Calculated properties

formula	space group	theory	formation energy [eV/atom]
Y2ZnTe	R-3m	optB86b-vdW	-0.83